Simulation summary

| compound | space group | case | method | result |
|---|---|---|---|---|
| Fe2TeS6 | P42/mnm | at 10 GPa | AM05 | density of states within about 0.4 eV of the Fermi energy 0.671 states/eV per atom; spin polarization ratio near the Fermi energy -11.54 %; max. atomic spin moment m<sub>s</sub> 1.129 Bohr magnetons |
| tetragonal LaMn<sub>2</sub>Si<sub>2</sub>C | P4/mmm | no spin | LDA (VWN) | density of states within about 0.4 eV of the Fermi energy 0.730 states/eV per atom |
| trigonal Sn<sub>7</sub>Si<sub>2</sub>C<sub>3</sub> | P3m1 | at 6 GPa | GGA-PBEsol | density of states within about 0.4 eV of the Fermi energy 0.412 states/eV per atom |
| orthorhombic Mn<sub>2</sub>Co<sub>2</sub>PdPt<sub>5</sub>Ni<sub>6</sub> | Fmm2 | - | r²SCAN | density of states within about 0.4 eV of the Fermi energy 0.711 states/eV per atom; spin polarization ratio near the Fermi energy -49.81 %; max. atomic spin moment m<sub>s</sub> 3.962 Bohr magnetons |
| monoclinic HfSn<sub>3</sub>S<sub>4</sub>Se<sub>2</sub>Te<sub>2</sub> | Cm | - | HSE06+D3(BJ) | density of states within about 0.4 eV of the Fermi energy 0.132 states/eV per atom |
| trigonal GeSi<sub>3</sub>C<sub>3</sub>Sn | P3m1 | - | rMS-RPBEl | density of states within about 0.4 eV of the Fermi energy 0.127 states/eV per atom |
| Y3Au4As4 | Immm | - | vdW-DF3-opt2 | density of states within about 0.4 eV of the Fermi energy 0.416 states/eV per atom |
| tetragonal MnCu<sub>2</sub>Zn | P4/mmm | - | r²SCAN | density of states within about 0.4 eV of the Fermi energy 0.421 states/eV per atom; max. atomic spin moment m<sub>s</sub> 3.731 Bohr magnetons |
| trigonal Ga<sub>3</sub>Al<sub>5</sub>N<sub>7</sub>P | P3m1 | +2.25% shear strain between [1-100] and [0001] | r²SCAN | density of states within about 0.4 eV of the Fermi energy 0.056 states/eV per atom; total energy per atom referenced to zero strain 1.635 meV/atom; shear stress σ<sub>s</sub> 1.966 GPa |
| trigonal Cr<sub>3</sub>NbHf<sub>2</sub>N<sub>6</sub> | P3m1 | at 10 GPa | DFT-LDA | density of states within about 0.4 eV of the Fermi energy 0.513 states/eV per atom; spin polarization ratio near the Fermi energy 22.96 %; max. atomic spin moment m<sub>s</sub> 1.734 Bohr magnetons |
| triclinic Zr<sub>2</sub>CrWTa<sub>4</sub>C<sub>8</sub> | P-1 | +1.5% biaxial strain in the (001) plane | OFR2 | density of states within about 0.4 eV of the Fermi energy 0.338 states/eV per atom; spin polarization ratio near the Fermi energy 0.66 %; max. atomic spin moment m<sub>s</sub> 2.392 Bohr magnetons |
| orthorhombic Ba<sub>3</sub>NiRu<sub>2</sub>Ir<sub>3</sub>As<sub>6</sub> | F222 | +2.4% biaxial strain in the (100) plane | HSE | density of states within about 0.4 eV of the Fermi energy 0.456 states/eV per atom; total energy per atom referenced to zero strain 11.29 meV/atom; mean in-plane stress σ<sub>∥</sub> (positive = tensile) 3.160 GPa |